Crystal & Symmetry & Case & Method & Remark & Result \\
\hline
fluorinated (-111) facet of m-ZrO$_{2}$ carrying 18.0 F per square nanometre & - & top Zr atom (originally bonded to already come out onto the surface, 6.4 Å from its site, and has 6 F) carrying 2 OCH3 (the surface has 2 F fewer), on a reconstructed surface, cell area 1.33 nm² & r2SCAN+rVV10 & includes a rearrangement of the surface; the surface has many rebuilt forms, and lower ones may exist; the surface is metastable, as it has a lower form & Bader charge of the Zr atom 2.78 e; total Bader charge of the ligands -1.18 e; outward displacement of the Zr atom -2.73 Å; length of the Zr atom's shortest bond to the surface 2.04 Å; number of the Zr atom's remaining bonds to the surface 5 \\
disilicon dinitride oxide & Cmc2$_{1}$ & Zr replacing Si & DFT-r2SCAN & - & Bader charge of the Zr atom (defect charge 0) 2.46 e; Bader charge of the Zr atom (defect charge -2) 2.16 e \\